First-principles data

We ran HSE06 on the point defect K$_\text{i}$ in FeSi-type RuSi (remark: the guest may have taken a host atom's site; this charge state isn't settled) and found that its shortest K–Ru bond length, q = -1 is 2.50 angstrom.